Calculations on the vacancy-Mg pair (V$_\text{O}$–Mg$_\text{Hf}$) in monoclinic HfO$_{2}$ [P2$_{1}$/c, No. 14] (charge +1, spin 1/2, on the O site with 3 Hf at a mean 2.08 Å, about C1 symmetry, nucleus: O with 1 Mg at 2.18 Å and 2 Hf at 2.18 to 2.28 Å, with the most spin) with HSE06 (remark: this charge is never the stable one) yield a principal component of A(¹⁷O) with the smallest absolute value of 77.7 MHz, a ¹⁷O principal hyperfine coupling constant (middle by magnitude) of 79.1 MHz, a largest-magnitude principal value of the ¹⁷O hyperfine tensor of -292 MHz and a core contribution to the ¹⁷O Fermi contact term of 105 MHz.